Computed values

splitting of adsorbed TiF into titanium and fluorine adatoms on the aluminum-terminated (110) face of gamma-phase TiAl by rev-vdW-DF2 (remark: this method puts whole depositions too far uphill) => reaction energy at infinite separation of the adsorbed species 0.75 eV
the aqueous cleavage of the Si-N bond of Si(NH2)3-N(CH3)2 (a cluster model of SiCN) by water, 3 further explicit waters, in pure water, associative path by r2SCAN-D4/SMD//B3LYP-D4 (remark: this method missed its lab check; ωB97M-V's Si-N barriers are far below those from measured etch rates) => overall free-energy barrier ΔG‡ (25 °C, largest climb from the reactants or any earlier minimum) 46.1 kJ/mol, log₁₀(k_TST/s⁻¹) per bond (pure H₂O, 25 °C) 4.7
adsorbate-free Al(111), reaction MoF6 → MoF5* + F* (dissociative adsorption), surface cell area 1.10 nm² by rev-vdW-DF2//r2SCAN+rVV10 (remark: r2SCAN+rVV10 missed its lab check on barriers; a barrierless path may exist) => activation energy with respect to the adsorbed reactant 0.27 eV, saddle-point energy relative to the separated reactants -2.69 eV, reverse barrier 0.05 eV
the gas-phase reaction C6H5NH2 + Si(OCH3)(OSiH3)3 → Si(OH)(OSiH3)3 + C6H5NHCH3, second reactant: a molecular model of a methoxy group; surface modeled: silica by ωB97X-D3(BJ) => H-O bond length in the first product (bond formed by the reaction) 0.96 angstrom, MBO of the newly formed H–O bond in product 1 0.93, interatomic distance R(C-N) of the newly created bond in the second product 1.45 angstrom, C–N Mayer bond order in the second product (new bond) 1.03, q(C) (Hirshfeld, reaction site, second product) -0.07 e
cubic BAs in F-43m, interstitial Cr, neutral, 1e20 defects/cm³, 300 K, relaxation-time approximation by PBEsol (partly with r2SCAN force constants) + T-matrix and Boltzmann transport (remark: the same calculation in r2SCAN missed its lab check; from a small supercell, whose images affect the defect strongly) => 50% accumulation frequency of the lattice thermal conductivity 1.7 THz, phonon mean free path Λ corresponding to a normalized cumulative thermal conductivity of 50% 1200 nm
gaseous SeOBr⁺, cation of: bromooxoselenium by ωB97M-V//ωB97X-D3(BJ) => ground-state multiplicity 1
Sc-doped wurtzite AlN with Sc on 50% of cation sites, confined to alternate (0001) planes, supercell of Al24Sc24N48, σ_ij = 0 for all components by r2SCAN+rVV10 => CN_eff(Sc) 3.9, mean bond distance of Sc to its bonded neighbours 2.042 angstrom, CN_eff(Al) 3.9, mean bond distance of Al to its bonded neighbours 1.946 angstrom, CN_eff(N) 3.8, mean bond distance of N to its bonded neighbours 1.988 angstrom
gaseous NbCp(CO)3 by PW6B95-D3(BJ)//ωB97X-D3(BJ) => ΔE(singlet → triplet) 19.2 kJ/mol